compound	space group	case	functional	remark	result
W<sub>4</sub>GaS<sub>8</sub>	F-43m	(001) facet, 14.7 Å thick film	PW91	-	DOS within ~0.2 eV of E<sub>F</sub> 0.485 states/eV per atom
ordered NiGe<sub>0.5</sub>Si<sub>0.5</sub>	P2<sub>1</sub>	(100) facet, 13.6 Å thick film	DFT (PBE)	-	DOS within ~0.2 eV of E<sub>F</sub> 0.375 states/eV per atom
TiGeSi	Fdd2	(010) surface, 6.5 Å film	DFT (PBEsol)	-	DOS within ~0.2 eV of E<sub>F</sub> 0.975 states/eV per atom
HfTe<sub>2</sub>	P-3m1	nanosheet, thickness of 3 layers	DFT (PBEsol)	-	DOS within ~0.2 eV of E<sub>F</sub> 0.245 states/eV per atom
InBi	-	(100)-oriented slab, ~12 Å thick	DFT (PBE)	doubtful	DOS within ~0.2 eV of E<sub>F</sub> 0.483 states/eV per atom
IrCo<sub>2</sub>Al	Immm	(010) facet, 6.1 Å thick film	DFT (PBEsol)	-	DOS within ~0.2 eV of E<sub>F</sub> 1.042 states/eV per atom; spin polarization P close to the Fermi level -49.98 %; maximum site-projected spin moment 1.801 Bohr magnetons
MoC	-	(10-10)-oriented slab, roughly 8 Å in thickness, outermost C sites occupied by As	DFT (PBE)	-	DOS within ~0.2 eV of E<sub>F</sub> 0.727 states/eV per atom
L10 NiFe	-	(110) facet, 5.2 Å thick film	DFT (PBEsol)	-	DOS within ~0.2 eV of E<sub>F</sub> 1.028 states/eV per atom; maximum site-projected spin moment 2.928 Bohr magnetons
Al<sub>3</sub>Co	Pm-3m	(111) facet, 6.5 Å thick film	DFT-LDA	-	DOS within ~0.2 eV of E<sub>F</sub> 0.637 states/eV per atom
Mo	-	(111) film, about 8 Å thick, with Fe for the outermost Mo	DFT (PBEsol)	-	DOS within ~0.2 eV of E<sub>F</sub> 0.732 states/eV per atom; spin polarization P close to the Fermi level -12.26 %; maximum site-projected spin moment 2.251 Bohr magnetons
TiWSi<sub>4</sub>	Amm2	(010) facet, 10.0 Å thick film	r2SCAN meta-GGA	-	DOS within ~0.2 eV of E<sub>F</sub> 0.524 states/eV per atom
FeTaN2	P-6m2	(11-20) surface, 8.8 Å film	DFT (PBE)	-	DOS within ~0.2 eV of E<sub>F</sub> 0.456 states/eV per atom; spin polarization P close to the Fermi level -50.28 %; maximum site-projected spin moment 2.608 Bohr magnetons
Cr	-	(001)-oriented slab, ~10 Å thick	DFT (PBE)	doubtful	DOS within ~0.2 eV of E<sub>F</sub> 1.307 states/eV per atom
CoNiCu<sub>2</sub>Al<sub>6</sub>	P3m1	(11-20) facet, 8.1 Å thick film	DFT (PBEsol)	doubtful	DOS within ~0.2 eV of E<sub>F</sub> 0.414 states/eV per atom
GaBNSb	P3m1	(11-20) facet, 5.2 Å thick film	DFT (PBEsol)	-	DOS within ~0.2 eV of E<sub>F</sub> 0.155 states/eV per atom
rock-salt YSb	Fm-3m	(110) surface, 6.5 Å film	r2SCAN meta-GGA	-	DOS within ~0.2 eV of E<sub>F</sub> 0.318 states/eV per atom
1T-TaS<sub>2</sub>	P-3m1	nanosheet, 1 ML	DFT-LDA	-	DOS within ~0.2 eV of E<sub>F</sub> 0.552 states/eV per atom
LaIn<sub>3</sub>	Pm-3m	(111) facet, 11.1 Å thick film	DFT (PBE)	-	DOS within ~0.2 eV of E<sub>F</sub> 0.558 states/eV per atom
MoCrSi<sub>2</sub>	P2<sub>1</sub>	(001) facet, 14.1 Å thick film	DFT (PBEsol)	-	DOS within ~0.2 eV of E<sub>F</sub> 0.817 states/eV per atom; spin polarization P close to the Fermi level 22.91 %; maximum site-projected spin moment 1.397 Bohr magnetons
MoMn	Cmmm	(100) facet, 10.9 Å thick film	DFT (PBEsol)	-	DOS within ~0.2 eV of E<sub>F</sub> 0.928 states/eV per atom; spin polarization P close to the Fermi level 16.33 %; maximum site-projected spin moment 3.691 Bohr magnetons
hcp Pb	P6<sub>3</sub>/mmc	-	DFT (PBEsol)	-	DOS within ~0.2 eV of E<sub>F</sub> 0.572 states/eV per atom; mean magnitude of the group velocity on the Fermi surface 10.41 10⁵ m/s
PtPd2Ni3Si3	Amm2	(010) surface, 10.5 Å film	DFT (PBEsol)	-	DOS within ~0.2 eV of E<sub>F</sub> 0.331 states/eV per atom
Zr<sub>2</sub>TaC<sub>3</sub>	P-3m1	-	r2SCAN meta-GGA	-	DOS within ~0.2 eV of E<sub>F</sub> 0.233 states/eV per atom
Ti2MoSi6	C222	-	DFT-LDA	-	DOS within ~0.2 eV of E<sub>F</sub> 0.295 states/eV per atom
CuO	P4<sub>2</sub>/mmc	(101) facet, 5.0 Å thick film	DFT (PBEsol)	-	DOS within ~0.2 eV of E<sub>F</sub> 0.664 states/eV per atom
CdO	Fm-3m	-	AM05	doubtful	DOS within ~0.2 eV of E<sub>F</sub> 0.042 states/eV per atom
TiW<sub>2</sub>	C2/m	(100) facet, 7.8 Å thick film	r2SCAN+SOC	-	DOS within ~0.2 eV of E<sub>F</sub> 1.045 states/eV per atom
Ga<sub>2</sub>CO	P3m1	-	PBEsol+D3(BJ)	-	DOS within ~0.2 eV of E<sub>F</sub> 0.120 states/eV per atom
rock salt ZrC	-	(001) facet, 4.7 Å thick film	DFT (PBEsol)	-	DOS within ~0.2 eV of E<sub>F</sub> 0.108 states/eV per atom
NaFeAs	P4/nmm	(100) facet, 9.8 Å thick film	r2SCAN meta-GGA	doubtful	DOS within ~0.2 eV of E<sub>F</sub> 0.786 states/eV per atom
TaSiC<sub>2</sub>	P6<sub>3</sub>mc	(11-20) facet, 6.4 Å thick film	DFT (PBEsol)	-	DOS within ~0.2 eV of E<sub>F</sub> 0.263 states/eV per atom
CoNiAl2	P4/mmm	(110) surface, 4.0 Å film	DFT (PBE)	-	DOS within ~0.2 eV of E<sub>F</sub> 0.811 states/eV per atom